{"compound": "ScAlO3", "space_group": "R-3", "system": "neutral Sc vacancy, 40-atom cell", "method": "LDA", "average outward movement of the atoms coordinating the defect site [Å]": 0.132, "displacement d_max of the most displaced host atom [Å]": 0.213}